Crystal & Case & Method & Remark & Result \\
\hline
thermal ALD of NiSi2 on Si-terminated NiSi2(111) from NiCp(NO), then SiH4 & doses: 10 Pa for 2 s then 100 Pa for 10 s, with 5 s purges & a mean-field microkinetic model on rev-vdW-DF2 (worse than guessing on published processes) & this model missed its lab check; growth from the precursor alone may be false; the model has no sink for the precursor's carbon, so any that stays limits growth; saturation is unsure, as dense layers rebuild the surface; no growth of NiSi2, with solid SiO2 favoured; that may be false, as this functional puts deposition too far uphill & net Ni atom uptake per ALD cycle at 400 °C 0.00 atoms/nm²; net Si atom uptake per ALD cycle at 400 °C 0.00 atoms/nm² \\
thermal ALD of NiSi on Ni/Si-terminated NiSi(111) from Ni(Me-amd)2, then Si2Cl6, then H2 & doses: 10 Pa for 2 s then 100 Pa for 10 s then 100 Pa for 10 s, with 5 s purges, Me-amd: N,N'-dimethylacetamidinate & a mean-field microkinetic model on RPBE//rev-vdW-DF2 (worse than guessing on published processes) & this model missed its lab check; growth from the precursor alone may be false; the precursor already loosens a ligand as it lands; the model has no sink for the precursor's carbon, so any that stays limits growth; no growth of NiSi, with solid Si3N4 favoured; that may be false, as this functional puts deposition too far uphill; not yet steady & net Ni atom uptake per ALD cycle at 100 °C 0.012 atoms/nm²; net Si atom uptake per ALD cycle at 100 °C 0.00 atoms/nm² \\
thermal ALD of Ni2Si on Ni-terminated δ-Ni2Si(100) (axes b < a < c) from Ni(CH2CHCH2)Cp, then SiH2Cl2 & doses: 10 Pa for 2 s then 100 Pa for 10 s, with 5 s purges & a mean-field microkinetic model on optB88-vdW//rev-vdW-DF2 (worse than guessing on published processes) & this model missed its lab check; growth from the precursor alone may be false; the precursor already loosens a ligand as it lands; the model has no sink for the precursor's carbon, so any that stays limits growth; some by-products' volatility is assumed; self-limited growth, off the film's composition, with solid SiC favoured & net Ni atom uptake per ALD cycle at 100 °C 3.1 atoms/nm²; net Si atom uptake per ALD cycle at 100 °C 3.1 atoms/nm²; net Ni atom uptake per ALD cycle at 200 °C 3.2 atoms/nm²; net Si atom uptake per ALD cycle at 200 °C 4.8 atoms/nm²; net Ni atom uptake per ALD cycle at 300 °C 2.9 atoms/nm²; net Si atom uptake per ALD cycle at 300 °C 5.0 atoms/nm² \\